Simulation summary

HSE06 ΔSCF on r2SCAN geometries gives the nearest metal to an H on metal at an O vacancy holding one H (charge +1) in low-density non-crystalline InGaZnO4 (mass density 4.75 g/cm³) (remark: not checked against measurements; a learned potential made the glass; without the cell's charged background, about 0.2 eV higher per unit of positive charge; some sites include a lasting rearrangement of the glass) a mean Ga 2p core-level binding-energy shift over 12 Ga sites (relative to the Ga mean in the defect-free film) of 0.39 eV, a lower end of the range of Ga 2p binding-energy shifts ΔEb at 12 Ga sites (zero at the Ga mean of the film without defects) of -0.12 eV, a maximum ΔEB(Ga 2p) over 12 Ga-occupied sites, referenced to the mean for Ga in the defect-free film of 1.01 eV, a mean In 3d core-level binding-energy shift over 7 In sites (relative to the In mean in the defect-free film) of 0.25 eV, a lower end of the range of In 3d binding-energy shifts ΔEb at 7 In sites (zero at the In mean of the film without defects) of -0.05 eV and a maximum ΔEB(In 3d) over 7 In-occupied sites, referenced to the mean for In in the defect-free film of 0.53 eV.